Computed values

crystal, symmetry, experimental value, functional, formation energy [eV per atom]
Y3GaO6, Cmc2_1, -, DFT-r2SCAN, -3.5
δ-TaN, Fm-3m, TaN (phase not stated): formation enthalpy = -58.2 kcal/mol (298 K), DFT-r2SCAN, -1.0
Ge3AsP2, C2/m, -, r2SCAN+rVV10, 0.0
LaY2Au3, P2_1/m, -, DFT-r2SCAN, -0.9
K2HfO3, P6_3/mcm, -, DFT-r2SCAN, -2.7
Fe4Co5, I4/mmm, -, DFT-r2SCAN, -0.1